{"compound": "AlScGaInO₆", "space_group": "Cm", "system": "-1.5% biaxial strain in the (001) plane", "method": "DFT-PBE", "mean electron mass [electron masses]": 0.34}
{"compound": "WO₃ (tungsten trioxide)", "space_group": "Cmcm", "system": "+0.8% biaxial strain in the (010) plane", "method": "DFT-PBE", "mean electron mass [electron masses]": 0.37, "measured": "unstrained WO3 (P21/c): electron mass = 0.9 m_e (298 K, approximate value)"}
{"compound": "demicheleite-(I) (BiSI)", "space_group": "Pnma", "system": "-4.5% uniaxial strain along [100]", "method": "AM05", "mean electron mass [electron masses]": 0.33}
{"compound": "ordered Ge₁.₅Si₁.₅N₄", "space_group": "R3", "system": "-4.5% biaxial strain in the (0001) plane", "method": "DFT-PBE", "mean electron mass [electron masses]": 0.40}
{"compound": "ordered Cd₀.₂₅Zn₀.₇₅S₀.₅Se₀.₅", "space_group": "R3m", "method": "DFT (r2SCAN)", "mean electron mass [electron masses]": 0.15}
{"compound": "ordered Cd₀.₇₅Hg₀.₂₅Te₀.₅Se₀.₅", "space_group": "Pm", "method": "DFT (r2SCAN)", "mean electron mass [electron masses]": 0.06}
{"compound": "GaSbCl₃I₃", "space_group": "P3", "method": "PBE+D3(BJ)", "mean electron mass [electron masses]": 0.76}
{"compound": "ordered CuIn₀.₅Al₀.₅O₂", "space_group": "C2/m", "method": "DFT-PBEsol", "mean electron mass [electron masses]": 0.53}
{"compound": "SnSiO4", "space_group": "C2", "system": "+1.2% biaxial strain in the (010) plane", "method": "DFT-PBE", "mean electron mass [electron masses]": 0.64}
{"compound": "Hg3ZnS3Se", "space_group": "Pm", "system": "on the lattice of Cd3ZnS3Se", "method": "DFT (r2SCAN)", "remark": "doubtful: the gap is so narrow that the bands may be inverted", "mean electron mass [electron masses]": 0.04}
{"compound": "PtRb₂C₂", "space_group": "P3̄m1", "method": "PW91", "mean electron mass [electron masses]": 0.30}
{"compound": "ordered In₀.₂₅Ga₀.₂₅Al₀.₅P", "space_group": "Cm", "system": "-4.5% biaxial strain in the (001) plane", "method": "DFT (LDA)", "mean electron mass [electron masses]": 0.34}
{"compound": "GaS", "system": "sheet, +4.5% biaxial strain in its plane", "method": "DFT-PBEsol", "mean electron mass [electron masses]": 0.19}
{"compound": "ordered HfGe₀.₅Si₀.₅O₄", "space_group": "Pm", "method": "DFT-PBEsol", "mean electron mass [electron masses]": 0.47}
{"compound": "rock-salt silver chloride", "system": "+1.5% uniaxial strain along [110], other dimensions held", "method": "GFN1-xTB (tight binding)", "mean electron mass [electron masses]": 0.76, "measured": "unstrained AgCl (Fm-3m): electron mass = 0.431 m_e (polaron mass, cyclotron resonance)"}
{"compound": "GeSi₂O₆", "space_group": "C2", "system": "-1% uniaxial strain along [100]", "method": "DFT-PBEsol", "mean electron mass [electron masses]": 0.53}
{"compound": "Zr3Si3N8", "space_group": "Pm", "method": "DFT-PBE", "remark": "doubtful", "mean electron mass [electron masses]": 1.33}
{"compound": "ordered CsPbCl₁.₅Br₁.₅", "space_group": "Pmm2", "method": "MS2", "remark": "doubtful: the result may have an error that comes from the set-up or the analysis", "mean electron mass [electron masses]": 0.25}
{"compound": "Y2Sc3AlN6", "space_group": "Cm", "method": "AM05", "remark": "doubtful: the gap is so narrow that the bands may be inverted", "mean electron mass [electron masses]": 0.19}
{"compound": "CdSn₂S₃", "space_group": "P3̄m1", "method": "mBJ", "remark": "doubtful", "mean electron mass [electron masses]": 0.24}
{"compound": "Cd₃SeTe₂", "space_group": "Cm", "system": "+0.5% uniaxial strain along [001]", "method": "DFT-PBE", "mean electron mass [electron masses]": 0.06}
{"compound": "GeBi₂Te₄", "system": "two-dimensional (2D) nanosheet, -1.6% uniaxial strain in its plane, at right angles to a shortest lattice vector", "method": "GLLB-SC", "mean electron mass [electron masses]": 0.14}
{"compound": "RbNa5S6", "space_group": "Amm2", "system": "+3% biaxial strain in the (010) plane, other dimensions held", "method": "DFT-PBEsol", "mean electron mass [electron masses]": 0.38}
{"compound": "AlInO₃", "space_group": "Cc", "system": "+1.5% uniaxial strain along [010]", "method": "PBE+D3", "mean electron mass [electron masses]": 0.38}